First-principles data

Task: estimate the HSE06 ΔSCF on r2SCAN+rVV10 geometries result for a Ti atom (in C6H18N3Ti; bonded to 3 N, and to Si of the surface) of the adsorbed product of the step Si-H* + Ti(NMe2)4 → Si-Ti(NMe2)3* + HNMe2 on Si₀.₅Ge₀.₅(100)-(2×1):H with one H per dimer atom (adsorbate coverage of 0.82 per nm²) (remark: not checked against measurements; one random arrangement of the alloy; the product may have lower forms; less sure for a transition metal in a compound).
Answer: core-level Ti 2p3/2 binding-energy shift (relative to Ti bonded to 4 N in gaseous Ti(NMe2)4) -0.50 eV

Q: What does ωB97M-V/SMD//B3LYP-D4 give for the aqueous cleavage of the Si-O bond of SiF-O at a corner of the prism Si6O9, on the edge between its two triangles, whose other corners bear H (a cluster model of SiO2) by water (helped by H3PO4) (3 additional explicit H₂O, etchant at 1 mol L⁻¹, associative reaction path) (remark: this method missed its lab check; the change with temperature is unreliable)?
A: The effective activation Gibbs energy at 80 °C (maximum rise above the lowest preceding minimum, reactants included) is 83.4 kJ/mol, the log10 of the pseudo-first-order Eyring rate constant per bond in s⁻¹ at 80 °C and 1 mol/L etchant is 0.5, the effective activation Gibbs energy at 160 °C (maximum rise above the lowest preceding minimum, reactants included) is 100.7 kJ/mol and the log10 of the pseudo-first-order Eyring rate constant per bond in s⁻¹ at 160 °C and 1 mol/L etchant is 0.8.

Q: What does r2SCAN give for an O atom (bonded to 1 In and 3 Zn; 3.74 Å from the defect) at an O vacancy (charge +2; the missing O was bonded to 4 Zn; nearest metals Zn at 1.9 Å, Zn at 1.9 Å, Zn at 2.1 Å, Zn at 2.3 Å and Zn at 3.4 Å) in amorphous In-Zn oxide (In:Zn = 1:5) (remark: such values missed their lab check; a learned potential made the glass; includes a lasting rearrangement of the glass)?
A: The C_Q(¹⁷O) is 1.47 MHz and the EFG asymmetry parameter η is 0.48.

Task: estimate the HSE06 on r2SCAN geometries result for an O atom (bonded to 4 Zn; 3.08 Å from the defect) at an O vacancy with one H 2.6 Å away (charge -1; as H on metal; the missing O was bonded to 1 Ga and 2 Zn; the metals nearest to the vacant site are Zn at 1.4 Å, Zn at 1.5 Å, Zn at 1.8 Å, Ga at 2.5 Å and Zn at 2.9 Å) in amorphous GaZnO_x (Ga/Zn = 1/5) (remark: such values missed their lab check; a learned potential made the glass; it may ionize in a larger cell; metals trap two of the electrons, and in HSE06 such forms are almost never as stable as charge +1).
Answer: C_Q(¹⁷O) -1.77 MHz

Task: estimate the r2SCAN+rVV10 result for the reaction Si-O + HCl → Si-Cl + H-O of one molecule with one Si-O bond in densified SiO₂ glass (with the unreacted molecule near a typical 1.62 Å bond between the Si to be attacked (4 O neighbors) and the leaving O (2 Si neighbors, bond angle 137°)) (remark: the glass is a bond-switching model).
Answer: distance between the attacked Si and the leaving O 1.62 Å, separation between the Si under attack and the incoming molecule's Cl 5.07 Å, r(Cl_mol···H_transferred) 1.33 Å and O(leaving)–H(transferred) distance 4.51 Å

Task: estimate the ωB97X-D3(BJ) result for the protonolysis reaction ScBr₃ + HN(CH₃)₂ → Sc(N(CH₃)₂)Br₂ + HBr in the gas phase.
Answer: r(Sc–N) for the bond formed in the first product 1.93 Å, Sc-N Mayer BO (bond formed, product 1) 1.09, Hirshfeld charge q(Sc) in the first product 0.62 e, r(H–Br) for the bond formed in the second product 1.42 Å and Mayer bond order between the newly bonded H and Br atoms in the second product 0.99

Q: What does PBEsol + Landauer transport give for Ru at the Σ7 (321)[-111] symmetric tilt grain boundary in fcc Cu (substituting for Cu, 1.05 solute atoms per nm²) (remark: the same calculation in r2SCAN missed its lab check on pure metals' clean boundaries; what a magnetic solute adds depends strongly on the functional; the functionals differ on the solute's moment; may not be converged; its magnetic state is unsure)?
A: The spin-up areal resistance is 0.654 fΩ m² and the specific resistance, ↓ spin channel only is 0.654 fΩ m².

Q: What does ωB97X-D3(BJ) give for the gas-phase protolysis HfHF3 + H2 → HfH2F2 + HF?
A: The r(Hf–H) for the bond formed in the first product is 1.85 Å, the Hf-H Mayer BO (bond formed, product 1) is 0.97, the Hirshfeld charge q(Hf) in the first product is 0.87 e, the r(H–F) for the bond formed in the second product is 0.93 Å and the Mayer bond order between the newly bonded H and F atoms in the second product is 0.97.

Task: estimate the r2SCAN result for H-doped MgZnO₂ (Pmc2₁), 6.25% H_O, 2.6×10²¹ cm⁻³ (ordered alloy, periodic array of neutral dopants, site beside 2 Mg and 2 Zn, at the undoped r2SCAN lattice, site symmetry m, no spin-orbit coupling) (remark: the same calculation in HSE06 missed its lab check; another form is close in energy, and other methods may prefer it).
Answer: electron conductivity effective mass 0.717 m_0 and bare plasma energy 2.26 eV

Task: estimate the r2SCAN ΔSCF on r2SCAN+rVV10 geometries result for an F atom (bonded to C) of intact adsorbed CF on Ru(0001), with a full layer of H in fcc hollows (coverage 0.99 per nm²) (remark: not checked against measurements; at best metastable, as a reacted form is lower; a bond of the surface opens).
Answer: F 1s binding energy shift relative to F bonded to H in gas-phase HF (work function of the adsorbate-free surface added) -3.38 eV, F 1s BE shift, initial-state part (adsorbate-free surface WF added, reference: F bonded to H in gas-phase HF) 1.62 eV and F 1s BE shift due to final-state effects, referenced to F bound to H in HF vapor (WF of the adsorbate-free surface added to the BE) -5.00 eV

Task: estimate the HSE06-D3(BJ)//r2SCAN+rVV10 result for the etch step *In + *OH + HF(g) + HF(g) → *In-F + HF(g) + H2O(g) (HF turning OH into H2O, with a second HF as the proton's relay) on hydroxylated C-type (bixbyite) In₂O₃(111) with 3.4 bridging OH per square nanometre (in-plane cell area of 1.78 nm²) (remark: not checked against measurements; includes a rearrangement after desorption).
Answer: ΔE_des for removal of both gas-phase products 1.87 eV

Q: What does r2SCAN+rVV10//rev-vdW-DF2 give for the reaction AlCl2* → AlCl* + Cl* on Rh(100) (remark: the same calculation in rev-vdW-DF2 missed its lab check; the top lies below the separated reactants or products)?
A: The ETS − EIS, with the adsorbed reactant as initial state is -0.03 eV.

Q: What does HSE06 give for Ge_{Al}-Ca_{Al} in sapphire (Al₂O₃) (ground-state configuration in each charge state) (remark: not checked against measurements)?
A: The trap level Et − Ev (+2/+1) is 0.37 eV, the shift per unit pressure of the (+2/+1) defect level measured from the valence band edge, ET − EV is -9 meV/GPa and the pressure dependence of the (+2/+1) level depth below EC, d(EC − ET)/dP is 60 meV/GPa.

Task: estimate the ωB97M-V/C-PCM//B3LYP-D4 with no outer waters and a literature proton hydration energy result for the aqueous acid–base equilibrium [Ba(C₄H₄O₆)(H₂O)₆] ⇌ H⁺ + [Ba(C₄H₄O₆)(OH)(H₂O)₅]⁻ (ligand, in any protonation state: L-tartrate) (remark: the same calculation in ωB97M-V/SMD missed its lab check).
Answer: dissociation constant (pKa, 25 °C) 15.4

Task: estimate the r2SCAN on r2SCAN+rVV10 geometries result for free-standing TiO₂ in the rutile structure (P42/mnm, (110) slab, thickness = 6 cation layers) (2×1 lateral cell (38 Å²), no adsorbates, 1 substitutional Zr at Ti sites, dopants in the film centre) (remark: not checked against measurements).
Answer: solution energy (taking up monoclinic ZrO2 and giving off rutile TiO2) 0.690 eV per Zr and magnitude of the dopant-induced change in the vacuum potential step across the slab 0.22 eV

Task: estimate the LDA result for polar orthorhombic (Pca21) HfO₂ with Y on 3.12% of the cation sites and V on 3.12% of the cation sites (0 GPa, Hf₃₀YVO₆₄ quasirandom supercell, single configuration).
Answer: εr^S (static, mean) 25.6, static relative permittivity εr along the long axis a at constant strain 23.4, strain-clamped static dielectric constant εbb 27.4 and static dielectric constant parallel to the polarization axis c at constant strain 25.9

Task: estimate the r2SCAN with half a core hole result for an O atom (neighbours Ga at 1.83 Å (which has 4 O), Ga at 1.89 Å (4 O), In at 2.20 Å (6 O)) in amorphous InGaZnO₄ with a low mass density of 5.53 g cm⁻³ (non-defective cell, melt-quench realization 5, spectrum broadened by 1 eV, photon energies calibrated using the experimental ZnO peak) (remark: not checked against measurements; a learned potential made the glass).
Answer: O K-edge absorption cross section at the 1st of 3 peaks 1.17 Mb, σ_peak (O K-edge, 2nd of 3 peaks) 0.79 Mb and maximum cross-section of the 3rd of 3 peaks in the O K-edge absorption spectrum 0.39 Mb

Task: estimate the DD-PBE0 on HSE06 geometries result for interstitial Pt in wurtzite GaN in P63mc (charge +1, spin 1/2, about C1 symmetry, nucleus: N with 3 Ga at 1.90 to 2.10 Å and 1 Pt at 1.95 Å, 1.95 Å from the atom with the most spin).
Answer: a_iso(¹⁴N) 11.7 MHz, nitrogen-14 anisotropic hyperfine parameter (A∥ − a)/2 15.8 MHz, ¹⁴N quadrupole coupling constant e²qQ/h -1.54 MHz and spin density integrated over the atom's Voronoi cell 0.309 electrons

Task: estimate the r2SCAN result for S trapped at a vacancy of Al in Ru₂Al₃ in I4/mmm (lowest-energy Al site, S coordinated by 4 Ru and 5 Al) (remark: not checked against measurements).
Answer: ZPE-uncorrected E_bind(S_i–vacancy) with attraction taken as positive 4.70 eV and Eb of interstitial S to the vacancy (with ZPE, Eb > 0 for attraction) 4.72 eV

Q: What does r2SCAN give for an H on metal at an O vacancy holding one H (charge -1; with two electrons trapped on metals) in amorphous In-Ga-Zn-O (In:Ga:Zn = 10:1:1) (remark: such values missed their lab check, which had only other elements; a learned potential made the glass; most sites may ionize in a larger cell; some sites aren't minima in HSE06; some sites include a lasting rearrangement of the glass; most sites are probably less stable than at charge +1)?
A: The avg. absolute ²H QCC (C_Q, 23 sites) is 0.054 MHz, the smallest absolute ²H quadrupole coupling constant C_Q among 23 sites is 0.033 MHz, the ²H quadrupole coupling e²qQ/h (C_Q), largest magnitude among 23 sites is 0.084 MHz, the 1σ width of the distribution of ²H quadrupolar coupling (C_Q) magnitudes over 23 sites is 0.013 MHz, the mean magnitude of the nuclear quadrupole coupling constant C_Q of ²H over the 5 sites bonded to 1 In is 0.056 MHz and the mean magnitude of the nuclear quadrupole coupling constant C_Q of ²H over the 12 sites bonded to 2 In is 0.050 MHz.

Task: estimate the HSE06 result for Si on N's site next to interstitial H in beta-Si3N4 in P63/m (on the N site with 3 Si neighbours at a mean 1.74 Å, net spin 0 μB at charge 0 and 1 μB at charge -1) (remark: one charge is never the lowest (negative U); one vibration describes it poorly; such barriers missed their lab check, and real ones can be far lower).
Answer: electron capture barrier Eb (classical, CCD, initial charge state q = 0) 0.08 eV, Marcus activation energy for electron capture by the defect in charge state 0 0.07 eV and Marcus barrier for hole capture in charge state -1 2.24 eV

Task: estimate the RPBE//rev-vdW-DF2 result for SiH₂I adsorbed on Si-terminated PtSi(011) (axes b < a < c) precovered with 5.1 F per nm² (A = 1.58 nm²) (remark: the same calculation in rev-vdW-DF2 missed its lab check on clean surfaces).
Answer: formation energy referenced to gas-phase SiH₄, HI and H₂ 0.01 eV and adsorption energy difference from the bare surface (positive if weaker) 1.24 eV

Q: What does HSE06 on r2SCAN geometries give for hexagonal InN (P63mc) with Ge substituting for 6.25% of the In atoms (2.0×10²¹ cm⁻³) (neutral dopants in a periodic supercell, undoped r2SCAN lattice parameters, without SOC) (remark: not checked against measurements)?
A: The electron–dopant scattering potential (rms matrix element × cell volume) for states 0.55 Å⁻¹ apart and 1.44 eV from the band edge is 60 eV Å³.

Task: estimate the PBEsol on r2SCAN geometries result for vacancy-mediated magnesium diffusion in AuAl₂ in Fm-3m (Al-substitutional, in a pair with V_Al, rich limits at Δμi = 0 or zero vacancy formation energy, whichever is reached first, without other compounds) (remark: the same calculation in r2SCAN missed its lab check; diffusion in real samples may be far faster).
Answer: Au-rich activation energy for diffusion via equilibrium vacancies 2.19 eV and Al-rich activation energy for diffusion via equilibrium vacancies 2.87 eV

Q: What does r2SCAN give for polar orthorhombic (Pca21) HfO₂ with Y on 6.25% of the cation sites and Nb on 6.25% of the cation sites ((001) layer under equibiaxial strain of 0%, one Hf₂₈Y₂Nb₂O₆₄ special quasi-random cell, domain-wall-free switching through Pbcm with oxygen displaced across the cation layers) (remark: the same calculation in r2SCAN+rVV10 missed its lab check; real films switch at far lower fields)?
A: The intrinsic coercive field from the maximum slope of the switching path, forward is 18.3 MV/cm and the Ec,int from the path's maximum slope, backward direction is 18.1 MV/cm.

Task: estimate the LAK ΔSCF on r2SCAN geometries result for an In atom (neighbours O at 2.08, 2.08, 2.12, 2.13 and 2.34 Å; nearest metal In at 2.94 Å; 2.32 Å from the defect) at an O vacancy (charge +2; the missing O was bonded to 3 In; nearest metals In at 2.3 Å, In at 2.4 Å, In at 2.8 Å, In at 3.6 Å and In at 3.6 Å) in amorphous In-Ga-Zn-O (In:Ga:Zn = 4:1:1) (remark: not checked against measurements; a learned potential made the glass; includes a lasting rearrangement of the glass; without the cell's charged background, about 0.2 eV higher per unit of positive charge).
Answer: indium 3d core-level binding energy minus its mean value in the film without defects 0.52 eV

Q: What does HISS give for interstitial H near the interface of amorphous HfO2 on amorphous Al2O3 (2.7 Å into the amorphous HfO2 from interface 1, bonded to 1 O at charge +1, bonded to 2 Hf at charge -1, Fermi level at the VBM of amorphous HfO2, against H2 molecules) (remark: one site in one model; includes a wider rearrangement of the stack; its depth differs with its charge; not checked against measurements)?
A: The defect formation energy in charge state +1 is -3.76 eV.

Task: estimate the DD-RSH-CAM result for the Pdᵢ defect in ZnSe.
Answer: Pd–Zn nearest-neighbour bond length for charge +1 2.63 Å and Pd–Zn nearest-neighbour bond length for charge 0 2.48 Å

Task: estimate the rev-vdW-DF2 result for Ni(iPr-amd) adsorbed on Al-terminated Ni2Al3(10-11) (iPr-amd: N,N'-diisopropylacetamidinate) (remark: this method missed its lab check).
Answer: ΔEf [Ni(s), CH₄(g), NH₃(g), H₂(g) reference] 4.31 eV

Task: estimate the r2SCAN+rVV10 result for the reaction Zn(C2H5)2(g) + H* → ZnC2H5* + C2H6(g) (exchange with a surface group; the molecule's C atom bonds to the surface group's H atom, and the rest of the molecule stays on the surface) at a surface P atom on hydrogen-covered In₀.₅Ga₀.₅P(001)-(2×2) surface (each dimer capped by a single H, 1.28 nm² supercell) (remark: its k-points omit Γ, so the gap may be too wide; one random arrangement of the alloy).
Answer: E_HOMO − E_vac of the slab before the reaction step -5.09 eV, lowest unoccupied energy level of the starting slab with respect to vacuum -3.35 eV and E_HOMO − E_vac of the slab after the reaction step with any gaseous product removed -4.84 eV

Task: estimate the HISS + one-dimensional multiphonon theory with HSE06 coupling result for Hg on Sn's site in rutile SnO2 in P42/mnm (net spin 1 μB at charge -1 and 0 μB at charge -2) (remark: such values missed their lab check badly, and real capture can be far faster).
Answer: direct non-radiative multiphonon capture cross-section for electrons at 300 K, defect initially in charge state -1 1.9e-18 cm²

Q: What does PBEsol on HSE06 geometries give for the Cd_{Si} defect in 4H-SiC (4H polytype, charge -1, spin 1/2, on the hexagonal site of Si, about C1 symmetry, nucleus: Cd with 4 C at 2.13 to 2.22 Å, part of the defect, 2.22 Å from the atom with the most spin)?
A: The spin density integrated over the atom's Voronoi cell is 0.080 electrons.